amorphous oxide of In and Ga in the atomic ratio 2:1, In atom (bonded to 6 O at 2.13 to 2.32 Å), defect-free, melt-quenched sample 7 / LAK on r²SCAN geometries (remark: such values missed their lab check, which had only other elements; a learned potential made the glass) / indium-115 quadrupolar coupling C_Q: -185 MHz
α-cristobalite SiO2(101) with 4.9 single silanols per nm², band of the twist of CH2 bonded to C and N (mixed with the wag of CH2 bonded to two C; the higher in wavenumber of 2 such; one mode per cell) at the reacting site after the step O-H* + SiMe3(NC4H8) → O-SiMe2(NC4H8)* + CH4, 1.6 nm² cell / r²SCAN+rVV10 (remark: not checked against measurements; the product may have lower forms) / infrared intensity per cell for polarization perpendicular to the surface: 2.5 km/mol